formula & symmetry & system & theory & result \\
\hline
La5RhTe4 & Pccm & no spin & r²SCAN+rVV10 & D$_{calc}$ 6.66 g/cm^3; cohesive energy per atom 5.29 eV/atom; N(E$_{F}$) 0.598 per eV per atom \\
Mg$_{3}$WO$_{6}$ & R$\bar{3}$, rhombohedral & - & DFT (r2SCAN) & D$_{calc}$ 5.61 g/cm^3; energy above the lowest-energy combination of other phases 26 meV per atom; cohesive energy per atom 5.77 eV/atom \\
InTa$_{3}$Se$_{6}$ & P$\bar{6}$2m, hexagonal & - & r²SCAN+rVV10 & D$_{calc}$ 7.54 g/cm^3; energy above the lowest-energy combination of other phases 13 meV per atom; cohesive energy per atom 5.20 eV/atom; N(E$_{F}$) 0.49 per eV per atom \\
NiZnGa & P4/nmm & - & DFT (r2SCAN) & D$_{calc}$ 8.39 g/cm^3; cohesive energy per atom 3.18 eV/atom; N(E$_{F}$) 0.326 per eV per atom \\